First-principles data

| Formula | Symmetry | Case | Theory | Remark | Result | measured |
|---|---|---|---|---|---|---|
| KAlTe2 | I4/mcm | - | HSE06 | - | computed minimum direct energy gap 2.54 eV | - |
| Au2LiNaGe2 | Imm2 | (011) surface plane | RPBE | on the LiGe side of (011), next to Ge and Li | RPBE activation energy for H2 dissociation from the gas phase 0.88 eV; RPBE transition-state energy for H2 dissociation 0.88 eV | - |
| Co2FeAl | Fm-3m | - | r2SCAN | - | shear modulus μ 120 GPa; Young's modulus E 302 GPa | - |
| Ti2HfN3 | Immm | - | r2SCAN | - | K0 280 GPa | - |
| Li2InBi | Fm-3m | (111) surface | r2SCAN | - | adsorption energy of intact H2O (r²SCAN) -0.72 eV | - |
| Zn3AgSc4 | P4/mmm | point defect Va_Sc^{×}, scandium-rich environment | r2SCAN | - | defect formation energy 2.2 eV | - |
| ScBiTe3 | Pnma | - | the study of doping limits (r²SCAN+rVV10, against HSE06's band edges) | - | p-type Fermi level limit above Ev -0.21 eV; depth of the n-type pinning level below the bottom of the conduction band 0.11 eV | - |
| D03 WTa3 | - | point defect N_i | revTPSS | - | interstitial nitrogen binding energy 2.07 eV; lattice volume expansion due to a single nitrogen interstitial 7.0 Å^3; M_tot(host cell + one N atom) − M_tot(host cell) 0.00 μB | - |
| AlLiSe2 | I-42d | - | r²SCAN+rVV10 | - | E_form -1.3 eV/atom | - |
| Zr8MnSi7O32 | C2 | - | PBE0 | - | theoretical density 5.25 g cm⁻³; energy above the lowest-energy combination of other phases 94 meV/atom | - |
| Ir5Sc3Si2 | P4/mbm | (311) surface plane | r²SCAN+rVV10 | - | surface formation energy 2.2 J/m² | - |
| defect chalcopyrite CdGa2Se4 | I-4 | - | r²SCAN+rVV10 | - | theoretical density 5.28 g cm⁻³; energy above the lowest-energy combination of other phases -18 meV/atom; atomisation energy per atom 3.33 eV/atom | density = 5.32 g/cm³ (defect chalcopyrite) |
| Cu5LaSi3 | Pnma | - | r2SCAN | - | net magnetization 0.0 Bohr magnetons per atom | - |
| Ta2Te | P4/nmm | - | vdW-DF-cx | - | computed bandgap energy 0.0 eV | - |
| HeHf36 | P-6m2 | spin polarisation off | r2SCAN | - | E_form 0.1 eV/atom | - |
| WY6O12 | R-3 | - | r2SCAN | - | self-trapped hole (STH) level above Ev 1.98 eV; self-trapping energy for holes 0.74 eV; STH level depth on oxygen 1.98 eV | - |
| Co2AsTe2 | P63/mmc | (0001) surface plane, spin polarisation off | r²SCAN+rVV10 | - | workfunction 4.9 eV | - |
| YSbO4 | P21/c | no spin | r²SCAN+rVV10 | - | atomic volume 14 A^3/atom | - |
| ZnCa4O5 | I4 | - | r2SCAN | - | E_form -2.8 eV/atom | - |
| Ga2FeO4 | Imma | - | HSE06 | - | atomic volume 10 A^3/atom | - |
| MnBaTeO6 | P312 | - | r²SCAN+U+rVV10 | - | E_form -2.0 eV/atom | - |
| Zr2GeN | P63/mmc | - | r2SCAN | - | shear modulus μ 78 GPa; Young's modulus E 203 GPa | - |
| W2Na3N5 | I41 | (100) surface plane | r2SCAN | may be polar | surface formation energy 1.1 J/m² | - |
| Ta2Zn4O9 | P-3c1 | - | r2SCAN | - | theoretical density 7.77 g cm⁻³; energy above the lowest-energy combination of other phases 31 meV/atom; atomisation energy per atom 5.46 eV/atom | - |